Simulation summary

crystal & space group & system & functional & density of states within about 0.2 eV of the Fermi level [states/eV per atom] \\
\hline
NbPtPd$_{4}$ & Cmmm, No. 65 & - & r²SCAN & 0.653 \\
V$_{3}$Mo$_{8}$(100) surface & C2/m, No. 12 & 9.4 Å thick film & PBEsol & 0.841 \\